Computed values

(001)-oriented arsenopyrite-type RuSbTe surface, 9.1 Å film by PBEsol -> theoretical energy band gap 0.00 eV; vs observed: bulk RuSbTe (P21/c): band gap 0.5 eV (thermal gap, from data above 500 K, resistivity vs temperature)
RuTaO4 [Cmmm] by PBEsol -> a 6.484 angstrom, unit-cell parameter b 6.596 angstrom, length of lattice vector c 3.111 angstrom, mass density 8.637 g/cc, average nearest-neighbor distance 1.997 angstrom, mean nearest-neighbour (NN) distance of tantalum for a coordination number of 6 2.003 angstrom
NbAlPb2O6 [P4/mmm, no. 123] by PBEsol -> a 3.943 angstrom, length of lattice vector c 7.800 angstrom, mass density 8.632 g/cc, average nearest-neighbor distance 2.082 angstrom, mean nearest-neighbour (NN) distance of niobium for a coordination number of 6 1.974 angstrom
ZnMg3S4 [P-43m, no. 215] by LDA -> E_f -1.29 eV atom⁻¹
(010)-oriented InAl5P6 surface [Cm, no. 8], 11.7 Å film by PET-OMAD-S+D3(BJ) (machine-learned potential) -> specific surface energy 1.28 J/m2
(110)-oriented chalcopyrite copper indium selenide surface, 8.2 Å film by PBE (remark: doubtful: it includes the strain energy of another functional's geometry) -> specific surface energy 0.31 J/m2
(11-20)-oriented HgCdSeTe surface [P3m1, no. 156], 9.1 Å film by r²SCAN -> EA 4.20 eV
L12 PbPt3 [Pm-3m, no. 221], antimony-on-lead substitution, 1 in 8 by rev-vdW-DF2 -> D(E) averaged from about 0.4 eV below to about 0.4 eV above EF 0.427 states/eV per atom